Simulation summary

| Compound | Theory | Remark | Bond dissociation energy at 0 K [eV] |
|---|---|---|---|
| gas-phase dissociation Sn(nBu)Cl2 → Sn(nBu)Cl + Cl | ωB97M-V//ωB97X-D3(BJ) | not checked against measurements | 2.56 |
| gas-phase dissociation TiCl3(OtBu) → TiCl2(OtBu) + Cl | B2GP-PLYP-D3(BJ)//ωB97X-D3(BJ) | not checked against measurements | 4.19 |
| RuCl(NH2) → Ru(NH2) + Cl (gas phase) | ωB97M-V//ωB97X-D3(BJ) | not checked against measurements | 4.04 |
| the gas-phase dissociation Ga(NEt2)2 → Ga(NEt2) + NEt2 | r2SCAN-D4//ωB97X-D3(BJ) | not checked against measurements | 1.02 |
| gas-phase dissociation GeMe3(OSiMe3) → GeMe3 + OSiMe3 | r2SCAN-D4//ωB97X-D3(BJ) | not checked against measurements | 4.54 |
| the gas-phase dissociation Nb(vinyl)Cl4 → Nb(vinyl)Cl3 + Cl | PBE0-D3(BJ)//ωB97X-D3(BJ) | not checked against measurements | 3.11 |
| reaction W(CO)4(OH2)(g) → W(CO)4(g) + H2O(g) | r2SCAN-D4//ωB97X-D3(BJ) | not checked against measurements | 1.17 |
| Si3H8 → SiH(SiH3)2 + H (gas phase) | ωB97M-V//ωB97X-D3(BJ) | not checked against measurements | 3.68 |